| crystal | case | functional | remark | isotropic ²⁷Al HFCC [MHz] | b(²⁷Al) = (A∥ − A_iso)/2 [MHz] |
|---|---|---|---|---|---|
| α-Al2O3 | Na atom occupying an Al lattice site (NaAl), charge +1, spin 3/2, about C3 symmetry, nucleus: Al with 6 O at 1.81 to 2.03 Å, 1.88 Å from the atom with the most spin, mean of 3 alike | PBEsol on HSE06 geometries | the ground state is unsure; the isotropic part lacks core polarization | -6.22 | 0.20 |
| wurtzite AlN | Sb atom occupying a N lattice site (SbN), charge +2, spin 1, about Cs symmetry, nucleus: Al with 3 N at 1.83 to 1.86 Å and 1 Sb at 2.48 Å, 2.48 Å from the atom with the most spin, mean of 2 alike | HSE06 | the isotropic part lacks core polarization | 0.76 | 5.85 |